[transition-state theory on rev-vdW-DF2//r²SCAN+rVV10] α-cristobalite SiO2(101) with 4.9 single silanols per nm², reaction O-H* + Si2H6 → O-SiH2(SiH3)* + H2 (first ligand exchange), 1.63 nm² cell (remark: r2SCAN+rVV10 missed its lab check on barriers): log10 of the rate constant (s⁻¹) for reaction from the adsorbed state at 300 °C = -2.0, log10 of the rate constant (s⁻¹) for reaction from the adsorbed state at 400 °C = -0.1
[transition-state theory on rev-vdW-DF2//r²SCAN+rVV10] Rh(111) with 1.0 Cl/nm² on the terrace, etch step *Rh + *Cl → RhCl(g) (the Rh is an adatom, and takes Cl from the terrace), 0.99 nm² surface cell (remark: not checked against measurements; its electronic state is in doubt; r2SCAN+rVV10's magnetism here may be an artefact; the products lie above the transition state): log10 of the rate coefficient for barrier crossing in s⁻¹ at 25 °C = 8.9, log10 of the rate coefficient for barrier crossing in s⁻¹ at 250 °C = 10.7, log10 of the rate coefficient for barrier crossing in s⁻¹ at 600 °C = 11.6
[transition-state theory on rev-vdW-DF2//r²SCAN+rVV10] clean Si(001)-2×1, reaction Si3H8(g) → Si3H7* + H* (dissociative adsorption) at the two atoms of one dimer (bare Si and bare Si), 2.36 nm² cell (remark: r2SCAN+rVV10 missed its lab check on barriers; a lower path may exist): log10 of the rate constant in s⁻¹ from the adsorbed state at 800 °C = 10.3, log10 of the rate constant in s⁻¹ from the adsorbed state at 1000 °C = 10.5
[transition-state theory on rev-vdW-DF2//r²SCAN+rVV10] bare α-Al2O3(0001), ligand transfer O* + NbCl5 → O-NbCl4* + Cl*, which hands Cl to a top Al atom (originally bonded to 3 O), 1.37 nm² cell (remark: not checked against measurements; a higher saddle may lie on the way): log10 of the rate constant (s⁻¹) from the adsorbed state at 150 °C = 12.0, log10 of the rate constant (s⁻¹) from the adsorbed state at 250 °C = 12.1
[transition-state theory on r²SCAN+rVV10] otherwise H-covered Si(001)-2×1, with one Sb atom in the nearest like top site that isn't bonded to the site, reaction Si2H6(g) → SiH3* + SiH3* (dissociative adsorption) at the two atoms of one dimer (bare Si and bare Si), no H on Sb, 2.36 nm² cell (remark: this method missed its lab check on barriers): log10 of the rate constant in s⁻¹ from the adsorbed state at 800 °C = 10.6, log10 of the rate constant in s⁻¹ from the adsorbed state at 1000 °C = 10.9
[transition-state theory on HSE06-D3(BJ)//r²SCAN+rVV10] Si(001)-(2×1):H surface, apart from the reacting sites, reaction SiH3Cl(g) → SiH3* + Cl* (dissociative adsorption) at neighbouring atoms of two dimers in one row (bare Ge and bare Ge), 2.36 nm² surface cell (remark: r2SCAN+rVV10 missed its lab check on barriers): log10 of the rate constant in s⁻¹ from the adsorbed state at 800 °C = 11.4, log10 of the rate constant in s⁻¹ from the adsorbed state at 1000 °C = 11.4
[transition-state theory on RPBE//r²SCAN+rVV10] otherwise clean Si(001)-2×1 with one As atom substituted at the nearest equivalent top-layer site that is not bonded to the site, reaction H* + H* → H2(g) (recombinative desorption) at the two atoms of one dimer (Si-H and Si-H), 2.36 nm² surface cell (remark: r2SCAN+rVV10 missed its lab check on barriers): log10 of the rate coefficient for crossing the barrier, in s⁻¹, at 400 °C = -4.2, log10 of the rate coefficient for crossing the barrier, in s⁻¹, at 600 °C = -0.2, log10 of the rate coefficient for crossing the barrier, in s⁻¹, at 800 °C = 2.4, log10 of the rate coefficient for crossing the barrier, in s⁻¹, at 1000 °C = 4.2
[transition-state theory on rev-vdW-DF2//r²SCAN+rVV10] clean Si(001)-(2×1) with its surface layer replaced by Ge, reaction Al (adatom) + Ge (top layer) → Al (top layer) + Ge (adatom) (an adatom's exchange into the top layer), 2.36 nm² surface cell (remark: not checked against measurements): log10 of the rate coefficient for crossing the barrier, in s⁻¹, at 400 °C = 8.9, log10 of the rate coefficient for crossing the barrier, in s⁻¹, at 600 °C = 9.8, log10 of the rate coefficient for crossing the barrier, in s⁻¹, at 800 °C = 10.4, log10 of the rate coefficient for crossing the barrier, in s⁻¹, at 1000 °C = 10.8